Relaxed structures from a DFT study of interstitial O at the Ga core of the 90° Shockley partial in GaAs (F-43m)

They can include metastable forms and reference structures, such as a clean host or a free molecule. Learned potentials proposed many of the starting structures, and made any amorphous part.

The defect in the dipole's cell (As288Ga288O, charge -2), relaxed in r2SCAN:
577
Lattice="19.6274 -19.6999 0.0151 21.968 19.6999 -0.0305 0 0 16.0337" pbc="T T T"
As 20.433 -16.823 0.039
Ga 22.719 -15.992 0.03
As 15.677 -13.531 0.026
As 22.623 -13.536 0.018
Ga 17.996 -12.71 0.024
Ga 24.904 -12.678 0.007
As 10.978 -10.245 0.025
As 17.966 -10.249 0.016
Ga 13.311 -9.413 0.006
Ga 20.285 -9.434 0.01
As 20.32 -6.975 0.007
Ga 22.638 -6.153 -0.002
Ga 29.508 -6.199 0
Ga 8.593 -6.109 0.017
Ga 15.7 -6.138 0.007
As 36.223 -3.784 -0.006
As 8.502 -3.652 0.014
As 15.832 -3.682 0.001
Ga 3.81 -2.872 0.03
Ga 18.192 -2.867 0.003
As 18.559 -0.425 0.013
As 38.238 -0.433 -0.001
Ga 7.924 0.425 0.04
As 35.447 2.823 0.023
As 21.154 2.876 -0.005
As 14.373 3.005 0
Ga 30.606 3.606 0.044
Ga 23.487 3.708 -0.013
Ga 37.754 3.707 0.013
Ga 16.655 3.757 0
As 30.607 6.1 0.014
As 16.716 6.192 0
As 23.59 6.164 -0.006
Ga 19.01 7 -0.004
Ga 25.922 6.974 -0.004
Ga 32.941 6.961 0.003
As 19.022 9.446 0.002
As 25.95 9.437 -0.002
Ga 14.432 10.213 0.012
Ga 21.322 10.265 -0.002
Ga 28.276 10.263 0.006
As 14.403 12.647 0.043
As 21.279 12.716 0.003
As 28.245 12.728 -0.005
Ga 16.685 13.479 -0.008
Ga 23.582 13.539 -0.001
As 23.475 15.992 0.002
Ga 18.846 16.802 0
As 3.446 -0.422 0.129
Ga 1.128 0.419 0.085
Ga 31.879 -3.014 0.155
Ga 13.897 0.626 0.29
As 32.441 -0.625 0.623
Ga 11.664 0.608 1.374
As 34.686 -0.607 1.786
As 12.249 -3.573 1.872
As 28.762 -0.471 1.892
Ga 24.337 0.422 1.925
As 10.983 2.935 1.918
As 16.977 -16.819 2.042
Ga 19.279 -15.988 2.04
As 19.165 -13.533 2.026
As 26.048 -13.506 1.995
Ga 14.465 -12.747 2.029
Ga 21.47 -12.716 2.019
As 14.462 -10.261 2.018
As 21.436 -10.261 2.011
As 28.306 -10.26 1.987
Ga 30.616 -9.508 1.993
Ga 9.817 -9.384 2.033
Ga 16.796 -9.434 2.022
Ga 23.738 -9.434 2.007
As 30.602 -7.085 1.992
As 16.837 -6.965 2.024
As 23.766 -6.983 2
As 9.827 -6.891 2.019
Ga 19.173 -6.153 2.013
Ga 26.073 -6.176 1.99
Ga 12.179 -6.053 1.956
As 5.029 -3.668 2.04
As 19.305 -3.693 2.016
As 26.164 -3.721 1.978
Ga 35.098 -3.022 2.012
Ga 21.643 -2.859 1.994
Ga 28.47 -2.929 1.98
Ga 14.691 -2.808 1.987
As 21.982 -0.411 1.984
Ga 17.515 0.415 2.034
Ga 39.258 0.424 2.025
As 4.243 2.872 2.015
As 17.728 2.874 2.006
As 24.648 2.87 1.978
Ga 34.149 3.564 2.014
Ga 20.031 3.705 2.002
Ga 27.026 3.659 1.983
Ga 6.496 3.754 1.976
Ga 13.225 3.827 1.977
As 27.096 6.134 1.992
As 34.098 6.073 2.002
As 13.278 6.243 2.002
As 20.133 6.161 2.002
Ga 29.443 6.944 2.025
Ga 8.706 7.011 1.951
Ga 15.582 6.992 2.006
Ga 22.444 6.988 2.001
As 15.582 9.424 2.015
As 22.474 9.446 2.005
As 29.464 9.434 2.009
Ga 17.869 10.253 2.009
Ga 24.79 10.271 2.004
As 17.822 12.698 2.014
As 24.762 12.731 2.006
Ga 20.109 13.527 2.007
Ga 27.081 13.57 2.007
As 19.994 15.978 2.008
Ga 22.274 16.815 2.002
As 21.947 19.271 2.022
Ga 32.89 -6.305 2.088
Ga 7.351 -2.786 2.064
As 15.226 -0.399 2.07
Ga 4.668 0.425 2.086
As 31.703 2.763 2.099
As 32.851 -3.884 2.179
As 7.055 -0.328 2.193
Ga 31.03 0.368 2.33
As 11.781 -0.362 3.685
Ga 11.197 -2.752 3.929
Ga 27.669 0.378 3.895
Ga 9.867 3.804 3.942
As 9.85 6.232 3.948
As 20.435 -16.826 4.041
Ga 22.727 -15.999 4.035
As 15.667 -13.547 4.03
As 22.614 -13.547 4.023
Ga 17.987 -12.723 4.026
Ga 24.906 -12.725 4.013
As 10.98 -10.26 4.031
As 17.965 -10.262 4.02
As 24.861 -10.279 4.009
Ga 27.157 -9.482 3.997
Ga 13.302 -9.389 4.016
Ga 20.283 -9.444 4.014
As 27.152 -7.05 3.996
As 20.322 -6.987 4.01
As 13.323 -6.899 3.995
Ga 29.462 -6.334 3.996
Ga 22.635 -6.158 4.002
Ga 15.679 -6.11 4.027
Ga 8.674 -5.999 4.032
As 29.451 -3.922 3.97
As 22.755 -3.703 3.992
As 15.781 -3.643 4.037
As 8.702 -3.49 4.035
Ga 3.778 -2.875 4.03
Ga 25.07 -2.881 3.98
Ga 18.164 -2.848 4.018
As 3.438 -0.42 4.027
As 25.359 -0.429 3.96
As 38.049 -0.433 3.956
Ga 1.111 0.416 4.027
Ga 20.882 0.421 4.018
Ga 35.659 0.396 3.975
As 28.157 2.815 4.008
As 14.297 2.872 3.964
As 21.167 2.873 4
As 35.402 2.85 4.012
As 7.585 2.995 4
Ga 16.591 3.69 4.004
Ga 23.502 3.7 3.99
Ga 37.736 3.69 4.002
As 16.687 6.144 4.01
As 23.604 6.163 3.997
Ga 32.941 6.942 4.015
Ga 12.141 7.019 4.003
Ga 18.985 6.972 4.007
Ga 25.938 6.982 3.997
As 12.129 9.441 4.002
As 19.007 9.426 4.012
As 25.974 9.454 4.001
Ga 14.438 10.199 4.027
Ga 21.307 10.255 4.008
Ga 28.305 10.299 4.009
As 21.264 12.71 4.012
As 28.308 12.785 4.004
Ga 16.671 13.503 4.025
Ga 23.566 13.533 4.006
As 23.45 15.987 4.006
Ga 18.823 16.816 4.004
As 36.201 -3.75 4.056
As 18.535 -0.405 4.075
Ga 14.082 0.397 4.065
Ga 30.575 3.612 4.097
As 30.596 6.101 4.053
As 14.412 12.621 4.06
Ga 31.672 -3.05 4.171
Ga 8.093 0.606 4.285
As 31.149 -0.646 4.589
Ga 10.319 0.597 5.37
As 28.878 -0.641 5.748
As 10.951 2.924 5.922
As 16.941 -16.828 6.043
Ga 19.251 -16.003 6.037
As 19.149 -13.545 6.033
As 26.042 -13.509 6.029
Ga 14.499 -12.709 6.036
Ga 21.456 -12.727 6.026
As 21.422 -10.271 6.021
As 28.304 -10.27 6.001
As 14.481 -10.238 6.017
Ga 30.606 -9.487 6.022
Ga 9.82 -9.395 6.037
Ga 16.81 -9.427 6.023
Ga 23.724 -9.449 6.01
As 30.59 -7.066 6.024
As 16.852 -6.967 6.015
As 23.745 -7.001 6.009
As 9.828 -6.901 6.034
Ga 19.185 -6.155 6.014
Ga 26.051 -6.211 6.003
Ga 12.174 -6.05 6.019
As 26.111 -3.765 5.991
As 4.997 -3.701 6.022
As 19.319 -3.7 6.006
As 12.23 -3.561 6.022
Ga 28.412 -3.038 5.959
Ga 21.656 -2.867 6.002
Ga 35.028 -2.899 6.047
Ga 7.302 -2.81 6.015
As 22.004 -0.421 6.004
As 34.711 -0.447 6.024
Ga 24.322 0.428 5.986
Ga 39.188 0.408 5.988
As 4.233 2.876 6.027
As 17.71 2.868 6.011
As 24.635 2.876 5.999
Ga 13.243 3.717 5.978
Ga 20.027 3.691 6.001
Ga 26.996 3.686 5.991
Ga 6.499 3.752 6.026
As 34.149 6.147 6.021
As 13.262 6.165 5.992
As 20.129 6.151 6.007
As 27.087 6.152 6.007
Ga 8.709 6.995 5.97
Ga 15.559 6.967 6.016
Ga 22.443 6.976 6.002
Ga 29.431 6.966 6.041
As 15.571 9.407 6.033
As 22.47 9.434 6.007
As 29.46 9.447 6.021
Ga 17.86 10.245 6.016
Ga 24.787 10.254 6.005
As 17.815 12.692 6.026
As 24.749 12.713 6.005
Ga 20.098 13.536 6.012
Ga 27.065 13.544 6.002
As 19.983 15.99 6.013
Ga 22.264 16.823 6.005
As 21.923 19.279 5.978
Ga 32.884 -6.284 6.067
As 32.83 -3.867 6.123
Ga 14.646 -2.779 6.064
As 6.753 -0.399 6.07
Ga 4.47 0.413 6.057
Ga 17.347 0.422 6.074
As 31.886 2.839 6.1
Ga 34.223 3.676 6.054
As 14.958 -0.331 6.21
Ga 32.386 0.428 6.351
As 10.205 -0.377 7.696
Ga 10.811 -2.771 7.931
As 25.502 -0.429 7.932
Ga 27.905 0.391 7.871
Ga 9.882 3.767 7.941
As 20.415 -16.83 8.04
Ga 22.703 -15.999 8.033
As 15.67 -13.541 8.045
As 22.609 -13.545 8.029
Ga 17.987 -12.717 8.042
Ga 24.891 -12.693 8.018
As 10.981 -10.255 8.047
As 17.962 -10.254 8.034
As 24.86 -10.255 8.017
Ga 27.164 -9.469 8.007
Ga 13.312 -9.417 8.026
Ga 20.281 -9.438 8.028
As 20.318 -6.979 8.025
As 27.165 -7.033 8.011
As 13.354 -6.942 8
Ga 29.461 -6.253 8.023
Ga 22.635 -6.156 8.017
Ga 8.593 -6.116 8.037
Ga 15.703 -6.14 8.022
As 29.476 -3.829 7.997
As 8.498 -3.659 8.034
As 15.838 -3.685 8.015
As 22.76 -3.697 8.012
As 36.178 -3.736 8.046
Ga 3.792 -2.88 8.036
Ga 18.199 -2.868 8.016
Ga 25.082 -2.869 8
As 3.379 -0.434 8.049
As 18.578 -0.427 8
As 38.15 -0.429 8.025
Ga 1.062 0.409 8.028
Ga 20.889 0.422 7.989
As 28.195 2.841 7.97
As 35.423 2.81 8.042
As 7.633 2.883 8.009
As 21.159 2.873 8.007
As 14.377 3 8.01
Ga 23.491 3.704 8.003
Ga 37.725 3.692 8.031
Ga 16.656 3.757 8.015
As 30.606 6.099 8.04
As 9.845 6.2 7.97
As 16.716 6.192 8.02
As 23.592 6.16 8.01
Ga 32.945 6.948 8.033
Ga 12.143 6.982 7.995
Ga 19.008 7 8.012
Ga 25.924 6.97 8.014
As 12.132 9.411 7.999
As 19.019 9.446 8.018
As 25.95 9.433 8.015
Ga 14.425 10.223 8.034
Ga 21.318 10.266 8.011
Ga 28.276 10.258 8.027
As 21.27 12.718 8.012
As 28.244 12.723 8.015
Ga 16.657 13.522 8.022
Ga 23.571 13.536 8.009
As 23.458 15.988 8.005
Ga 18.811 16.817 8.018
Ga 31.737 -3.004 8.122
Ga 35.79 0.33 8.104
Ga 7.895 0.406 8.052
Ga 30.601 3.606 8.08
As 14.388 12.657 8.069
Ga 13.903 0.617 8.291
As 32.207 -0.689 8.438
Ga 11.681 0.594 9.38
As 12.242 -3.561 9.879
Ga 24.339 0.418 9.946
As 10.998 2.917 9.916
Ga 19.263 -15.996 10.049
As 19.162 -13.539 10.041
As 26.038 -13.51 10.007
Ga 21.465 -12.72 10.034
As 14.464 -10.263 10.038
As 21.431 -10.265 10.029
As 28.307 -10.273 10.007
Ga 30.616 -9.503 10.015
Ga 16.796 -9.433 10.04
Ga 23.732 -9.439 10.025
As 30.605 -7.08 10.011
As 16.837 -6.963 10.042
As 23.758 -6.989 10.022
As 9.825 -6.891 10.039
Ga 19.173 -6.152 10.031
Ga 26.063 -6.183 10.013
Ga 12.175 -6.044 9.966
As 19.307 -3.691 10.034
As 26.151 -3.73 10.009
Ga 21.645 -2.857 10.015
Ga 28.455 -2.938 10.002
Ga 14.693 -2.8 9.997
As 28.749 -0.484 9.957
As 15.293 -0.4 10.036
As 21.981 -0.41 10.001
Ga 4.516 0.412 10.028
Ga 17.562 0.42 10.024
Ga 39.277 0.412 10.02
As 4.217 2.871 10.02
As 17.738 2.878 10.017
As 24.649 2.868 9.998
Ga 20.038 3.706 10.015
Ga 27.027 3.657 10.002
Ga 6.476 3.751 9.98
Ga 13.237 3.817 9.992
As 27.097 6.133 10.011
As 34.104 6.057 10.031
As 13.277 6.236 10.02
As 20.136 6.161 10.015
Ga 8.705 6.994 9.974
Ga 15.579 6.995 10.024
Ga 22.445 6.988 10.014
As 15.578 9.429 10.033
As 22.471 9.444 10.017
As 29.465 9.43 10.031
Ga 17.865 10.259 10.021
Ga 24.785 10.265 10.018
As 17.818 12.704 10.021
As 24.749 12.723 10.017
Ga 20.105 13.532 10.017
Ga 27.064 13.555 10.023
As 19.992 15.979 10.011
Ga 22.27 16.814 10.008
As 21.966 19.271 10.012
As 16.967 -16.828 10.054
Ga 14.465 -12.75 10.051
Ga 9.818 -9.385 10.052
Ga 32.879 -6.232 10.101
As 32.848 -3.808 10.146
As 5.001 -3.689 10.052
Ga 7.317 -2.811 10.074
Ga 35.084 -2.833 10.059
As 6.839 -0.383 10.079
As 34.63 -0.447 10.091
As 31.726 2.731 10.109
Ga 34.176 3.537 10.06
Ga 29.447 6.938 10.051
Ga 31.06 0.323 10.286
As 11.982 -0.379 11.682
Ga 11.207 -2.709 11.941
Ga 27.648 0.387 11.921
Ga 35.945 0.38 11.923
Ga 9.878 3.736 11.94
Ga 22.712 -15.999 12.048
As 15.685 -13.535 12.049
As 22.612 -13.547 12.039
Ga 17.999 -12.713 12.045
Ga 24.903 -12.724 12.027
As 10.98 -10.26 12.049
As 17.971 -10.255 12.039
As 24.863 -10.278 12.025
Ga 27.16 -9.481 12.012
Ga 13.302 -9.384 12.031
Ga 20.287 -9.439 12.034
As 20.323 -6.982 12.03
As 27.158 -7.049 12.015
As 13.319 -6.892 12.008
Ga 29.466 -6.322 12.01
Ga 22.635 -6.155 12.024
Ga 15.675 -6.103 12.043
Ga 8.667 -5.972 12.042
As 29.468 -3.912 11.989
As 22.754 -3.7 12.018
As 36.228 -3.742 12.032
As 8.704 -3.461 12.04
Ga 3.77 -2.881 12.047
Ga 25.07 -2.881 12.009
Ga 18.162 -2.842 12.033
As 3.425 -0.424 12.048
As 25.344 -0.429 11.993
Ga 1.112 0.413 12.039
Ga 20.879 0.423 12.035
As 28.16 2.816 12.027
As 14.323 2.873 11.98
As 21.166 2.875 12.016
As 7.563 3.009 12.014
Ga 16.606 3.7 12.019
Ga 23.501 3.702 12.005
Ga 37.749 3.704 12.026
As 9.845 6.184 11.966
As 16.695 6.151 12.024
As 23.604 6.165 12.013
Ga 32.945 6.941 12.03
Ga 12.131 7.006 12.019
Ga 18.992 6.975 12.019
Ga 25.936 6.986 12.011
As 12.126 9.434 12.02
As 19.01 9.426 12.02
As 25.973 9.458 12.017
Ga 14.432 10.216 12.039
Ga 21.309 10.256 12.021
Ga 28.304 10.303 12.025
As 21.264 12.708 12.022
As 28.305 12.789 12.018
Ga 16.68 13.517 12.031
Ga 23.564 13.531 12.02
As 23.445 15.984 12.017
Ga 18.86 16.815 12.028
As 20.424 -16.829 12.054
As 15.779 -3.635 12.051
As 18.535 -0.4 12.091
As 38.268 -0.43 12.061
Ga 14.23 0.394 12.053
As 35.453 2.831 12.056
Ga 30.596 3.575 12.106
As 30.606 6.078 12.075
As 14.412 12.646 12.061
Ga 31.695 -3.037 12.166
Ga 7.657 0.586 12.155
O 9.315 0.008 12.403
As 31.224 -0.634 12.647
Ga 10.659 0.53 13.491
As 28.91 -0.609 13.753
As 10.961 2.93 13.949
As 26.04 -13.503 14.047
Ga 14.506 -12.702 14.048
Ga 21.468 -12.72 14.047
As 21.431 -10.264 14.04
As 28.312 -10.27 14.013
As 14.482 -10.231 14.033
Ga 30.612 -9.477 14.037
Ga 9.817 -9.385 14.048
Ga 16.812 -9.421 14.04
Ga 23.733 -9.441 14.028
As 16.849 -6.961 14.032
As 23.757 -6.992 14.027
As 30.607 -7.049 14.036
As 9.822 -6.89 14.042
Ga 19.182 -6.15 14.032
Ga 26.064 -6.198 14.019
Ga 12.171 -6.043 14.033
As 26.142 -3.752 14.014
As 5 -3.697 14.039
As 19.312 -3.695 14.025
As 12.23 -3.554 14.035
Ga 28.445 -3.003 13.971
Ga 21.648 -2.864 14.023
Ga 35.096 -2.915 14.028
Ga 7.308 -2.796 14.02
As 34.881 -0.452 13.951
As 21.982 -0.417 14.031
Ga 24.296 0.436 14.005
Ga 39.352 0.429 14.045
As 4.219 2.877 14.044
As 17.714 2.872 14.03
As 24.63 2.882 14.017
Ga 13.255 3.717 13.991
Ga 20.029 3.695 14.019
Ga 26.993 3.695 14.001
Ga 6.483 3.759 14.048
As 13.267 6.164 14.005
As 20.13 6.155 14.023
As 27.084 6.159 14.022
As 34.155 6.154 14.039
Ga 8.712 6.989 13.98
Ga 15.562 6.971 14.026
Ga 22.443 6.979 14.018
Ga 29.433 6.965 14.048
As 15.573 9.411 14.039
As 22.47 9.437 14.023
As 29.46 9.448 14.034
Ga 17.867 10.237 14.025
Ga 24.786 10.257 14.021
As 17.832 12.679 14.024
As 24.748 12.716 14.022
Ga 20.115 13.527 14.033
Ga 27.062 13.549 14.016
As 20.011 15.977 14.033
Ga 22.29 16.819 14.034
As 16.97 -16.822 14.069
Ga 19.27 -15.993 14.064
As 19.163 -13.536 14.053
Ga 32.903 -6.267 14.081
As 32.876 -3.838 14.127
Ga 14.647 -2.771 14.08
Ga 4.419 0.411 14.112
Ga 17.363 0.425 14.105
As 31.929 2.807 14.129
Ga 34.258 3.686 14.053
As 22.043 19.283 14.053
As 6.692 -0.399 14.152
As 14.984 -0.326 14.243
Ga 32.62 0.415 14.354
As 10.227 -0.399 15.751
As 25.489 -0.422 15.939
Ga 27.885 0.406 15.858
As 24.878 -10.236 16.034
Ga 27.185 -9.441 16.017
As 27.203 -6.995 16.023
As 13.351 -6.939 16.015
As 22.762 -3.694 16.026
As 29.564 -3.746 16.016
Ga 25.084 -2.863 16.008
Ga 10.824 -2.79 15.959
Ga 20.871 0.426 16.022
Ga 35.929 0.375 15.956
As 28.194 2.849 15.979
As 7.636 2.895 16.023
Ga 9.884 3.776 15.968
As 9.848 6.207 15.985
Ga 12.147 6.983 16.007
As 12.136 9.412 16.012
